Calculated properties

DFT-HSE06 run on Ga7AlAs8 in F-43m, interstitial Ar, an ordered alloy finished: nearest-neighbour distance dNN of Ar (neighbour: Al), charge 0 = 2.54 Å